## amorphous Si3N4, Os on Si's site, mean over sites, Fermi level at the valence band's top, against hcp Os and Si
r2SCAN results
remark: the same calculation in HSE06 failed its lab check in oxides; a learned potential made the glass
defect formation energy E_f in the +2 charge state: 5.46 eV
defect formation energy E_f in the +1 charge state: 4.91 eV
defect formation energy E_f in the 0 charge state: 5.46 eV
defect formation energy E_f in the -1 charge state: 7.09 eV
defect formation energy E_f in the -2 charge state: 9.38 eV

## non-crystalline N40O20Si40, fluorine substituting for nitrogen, site-averaged, EF at the VBM, chemical potentials referenced to molecular F2 and N2
HSE06 results
remark: this method failed its lab check in oxides; a learned potential made the glass; a lower structure may be missing
defect formation energy E_f in the +2 charge state: -3.95 eV
defect formation energy E_f in the +1 charge state: -1.91 eV